Formula	Case	Theory	Remark	Mo 3d5/2 binding energy (referenced to the Fermi level, calibrated to one measured line) [eV]	ΔBE(Mo 3d5/2) vs. the substrate peak [eV]	Mo 3d5/2 initial-state shift vs. the substrate line [eV]	Mo 3d5/2 core-level shift from the substrate line (final-state part only) [eV]
adsorbate-free Mo(110)	surface Mo atom (bonded to 10 Mo, and to Ti of the adsorbate; 0.1 Å below the adsorbate-free surface's top heavy atom) beside intact adsorbed TiF4, coverage 0.89 per nm²	r2SCAN ΔSCF on r2SCAN+rVV10 geometries	its lab check passed, but had no case like this	227.42	-0.48	-0.45	-0.03